Simulation summary

Formula & System & Theory & Cr 3d character of the vertically ionized orbital [%] & O 2p character of the vertically ionized orbital [%] & C 2p character of the vertically ionized orbital [%] & RMS radius of the vertically ionized orbital [Å] \\
\hline
gaseous Cr(CO)5(SMe2) & name: pentacarbonyl(dimethyl sulfide)chromium & ωB97M-V//ωB97X-D3(BJ) & 69 & 15 & 11 & 1.7 \\